Computed values

Sr2Ag [I4/mcm, no. 140] by r2SCAN -> silver 4d occupation number per atom 9.9, occupied Ag 4d band center relative to the Fermi level -4.89 eV
Ba8Sr2Ag [C2/m, no. 12] by r2SCAN -> barium 5p occupation number per atom 6.0, occupied Ba 5p band center relative to the Fermi level -14.66 eV, silver 4d occupation number per atom 9.9, occupied Ag 4d band center relative to the Fermi level -5.19 eV
Pt2TiS6 [C2/m, no. 12] by r2SCAN+rVV10 -> platinum 5d occupation number per atom 8.2, mean energy of the filled platinum 5d states measured from the valence band edge -4.29 eV, titanium 3d occupation number per atom 2.5, mean energy of the filled titanium 3d states measured from the valence band edge -3.13 eV, sulfur 3p occupation number per atom 4.4, mean energy of the filled sulfur 3p states measured from the valence band edge -3.21 eV
Na(H2)(SH) [Pmc21, no. 26] by r2SCAN+rVV10 -> hydrogen 1s occupation number per atom 0.8, mean energy of the filled hydrogen 1s states measured from the valence band edge -5.77 eV, sulfur 3p occupation number per atom 5.0, mean energy of the filled sulfur 3p states measured from the valence band edge -1.54 eV
AsN [C2/m] by r2SCAN+rVV10 -> arsenic 4s occupation number per atom 1.8, mean energy of the filled arsenic 4s states measured from the valence band edge -9.80 eV, arsenic 4p occupation number per atom 3.0, mean energy of the filled arsenic 4p states measured from the valence band edge -2.42 eV, nitrogen 2p occupation number per atom 3.0, mean energy of the filled nitrogen 2p states measured from the valence band edge -6.55 eV
Pd3Au2Bi [P-3m1] by r2SCAN -> bismuth 6p occupation number per atom 3.1, occupied Bi 6p band center relative to the Fermi level -4.19 eV
TiFeGe [Pnma, no. 62] by r2SCAN -> germanium 4p occupation number per atom 3.3, occupied Ge 4p band center relative to the Fermi level -3.64 eV
La2OSe2 [Cmc21, no. 36] by r2SCAN+rVV10 -> lanthanum 5d occupation number per atom 1.5, mean energy of the filled lanthanum 5d states measured from the valence band edge -2.29 eV, lanthanum 4f occupation number per atom 0.2, mean energy of the filled lanthanum 4f states measured from the valence band edge -1.29 eV, oxygen 2p occupation number per atom 4.7, mean energy of the filled oxygen 2p states measured from the valence band edge -2.21 eV
La15In4Ga [P4/mmm, no. 123] by r2SCAN -> lanthanum 5d occupation number per atom 2.3, occupied La 5d band center relative to the Fermi level -1.05 eV, lanthanum 4f occupation number per atom 0.1, occupied La 4f band center relative to the Fermi level -0.75 eV, indium 5s occupation number per atom 1.2, occupied In 5s band center relative to the Fermi level -5.16 eV
BaSrPt2 [P-6m2, no. 187] by r2SCAN -> barium 5p occupation number per atom 6.0, occupied Ba 5p band center relative to the Fermi level -13.72 eV, platinum 5d occupation number per atom 9.4, occupied Pt 5d band center relative to the Fermi level -2.88 eV
Sc3NiAl5 [P-62m, no. 189] by r2SCAN -> scandium 3d occupation number per atom 1.9, occupied Sc 3d band center relative to the Fermi level -1.71 eV, nickel 3d occupation number per atom 8.9, occupied Ni 3d band center relative to the Fermi level -2.18 eV, aluminum 3p occupation number per atom 2.5, occupied Al 3p band center relative to the Fermi level -2.93 eV
IrPdCuSn [F-43m, no. 216] by r2SCAN -> tin 5s occupation number per atom 1.3, occupied Sn 5s band center relative to the Fermi level -8.90 eV, tin 5p occupation number per atom 2.7, occupied Sn 5p band center relative to the Fermi level -4.72 eV
Ag2CoGaF7 [Imma, no. 74] by r2SCAN+U -> gallium 4p occupation number per atom 0.5, mean energy of the filled gallium 4p states measured from the valence band edge -5.70 eV, fluorine 2p occupation number per atom 5.7, mean energy of the filled fluorine 2p states measured from the valence band edge -4.36 eV
LuGaTeO6 [P312, no. 149] by r2SCAN -> gallium 4p occupation number per atom 0.7, mean energy of the filled gallium 4p states measured from the valence band edge -3.45 eV, tellurium 5s occupation number per atom 0.7, mean energy of the filled tellurium 5s states measured from the valence band edge -8.95 eV, tellurium 5p occupation number per atom 1.2, mean energy of the filled tellurium 5p states measured from the valence band edge -5.00 eV
YRu2Ga3 [Cmcm, no. 63] by r2SCAN -> yttrium 4d occupation number per atom 1.9, occupied Y 4d band center relative to the Fermi level -2.19 eV, ruthenium 4d occupation number per atom 7.5, occupied Ru 4d band center relative to the Fermi level -2.13 eV, gallium 4s occupation number per atom 1.0, occupied Ga 4s band center relative to the Fermi level -6.90 eV
Ag3Cd2Cl8 [C2/m, no. 12] by r2SCAN+rVV10 -> silver 4d occupation number per atom 9.8, mean energy of the filled silver 4d states measured from the valence band edge -2.32 eV, cadmium 4d occupation number per atom 10, mean energy of the filled cadmium 4d states measured from the valence band edge -7.57 eV, chlorine 3p occupation number per atom 5.6, mean energy of the filled chlorine 3p states measured from the valence band edge -2.65 eV